Simulation summary

[DFT-r2SCAN] LiIrPtIn4 [P4/mmm]: average volume per atom = 19.2 Å^3/atom